[PBEsol on HSE06 geometries] c-Si, C_i, charge +1, spin 1/2, about C2v symmetry, nucleus: Si with 4 Si at 2.29 to 2.36 Å, 3.39 Å from the atom with the most spin, mean of 2 alike (remark: another electronic state than HSE06's): integrated spin magnetization in the atom's Voronoi volume = 0.016 electrons